DFT results

Crystal	Symmetry	Functional	Result
LiZnGaS3	Cm	r2SCAN+rVV10	net magnetic moment 0.00 μB/atom
Mg₂Zn₁₆P₆Se₉	F222	DD-RSH-CAM with spin-orbit coupling	computed band gap 2.22 eV
TaNb2O6	P42/mnm	r2SCAN	volume 11.9 Å³/atom
(101)-oriented ZrMnAl surface	Imma	r2SCAN	surface energy 1.78 J/m2
Cs₃TiS₃	P1̄	HSE06	computed band gap 1.29 eV
HfTi₇	P6̄m2	r2SCAN	net magnetic moment 0.00 μB/atom
Cs₄RbLi₄Te₄	I4/mmm	r2SCAN+rVV10	density 3.84 g/cm³; energy above competing phases 29 meV/atom; cohesive energy 2.72 eV/atom; states at Fermi level 0.10 per eV per atom
KCuThSeS₂	Cmcm	HSE06	computed least direct gap 2.82 eV; computed band gap with spin-orbit coupling 2.80 eV; density 4.91 g/cm³; energy above competing phases 1 meV/atom
(100)-oriented CaO₃ surface	Aea2	r2SCAN+rVV10	ionization energy 4.88 eV
Ag₃BiRu₂(SO₄)₆	P1̄	r2SCAN	net magnetic moment 0.00 μB/atom
Li₄WO₅	P1̄	r2SCAN	share of the positive part of the expansion at 300 K that modes with a negative Grüneisen parameter cancel, by r2SCAN 0.00 %
Zn₃Ga₂GeSe₄S₄	P4̄	r2SCAN+rVV10	net magnetic moment 0.00 μB/atom